DFT results

r2SCAN+rVV10 run on a free-standing (110) film of 5 cation layers cut from polar orthorhombic (Pmn21) HfO2, indexed on a 3.4 × 5.1 × 3.8 Å cell, with 2 H2O taken up on each face per 47 Å² cell (remark: not checked against measurements; sensitive to the arrangement of H) finished: change from the bulk in the spacing between cation layers 1 and 2 (counted from the face with the higher vacuum level) = -0.8 %, change from the bulk in the spacing between cation layers 2 and 3 (counted from the face with the higher vacuum level) = 0.5 %, change from the bulk in the spacing between cation layers 3 and 4 (counted from the face with the higher vacuum level) = 0.6 %, change from the bulk in the spacing between cation layers 4 and 5 (counted from the face with the higher vacuum level) = -0.9 %
r2SCAN+rVV10 run on vacuum-separated ZrO2 (100) slab containing 6 cation layers and constructed from the monoclinic structure (space group P21/c), bare (remark: this method missed its lab check) finished: change from the bulk in the spacing between cation layers 1 and 2 (counted from the surface, mean of both faces) = -2.1 %, change from the bulk in the spacing between cation layers 2 and 3 (counted from the surface, mean of both faces) = 0.3 %, change from the bulk in the spacing between cation layers 3 and 4 (counted from the surface, mean of both faces) = -0.3 %